Computed values

ZnO, vanadium atom occupying a zinc lattice site, charge +2, spin 1/2, about Cs symmetry, nucleus: Zn with 4 O at 1.94 to 2.10 Å, 3.28 Å from the atom with the most spin, mean of 4 alike; r2SCAN on HSE06 geometries; ⁶⁷Zn electric quadrupole coupling e²qQ/h 22.5 MHz; Voronoi spin population of the atom 0.003 electrons
InGaZnO4 (P2/m), nitrogen-zinc pair (N_O–Zn_Ga), Ga and Zn ordered in rows, charge +3, spin 1/2, on the O site with 1 Ga and 3 In at a mean 2.15 Å, about C1 symmetry, nucleus: Zn with 4 O at 1.88 to 2.07 Å, part of the defect, 2.74 Å from the atom with the most spin; PBEsol on HSE06 geometries; ⁶⁷Zn electric quadrupole coupling e²qQ/h -28.7 MHz; Voronoi spin population of the atom 0.006 electrons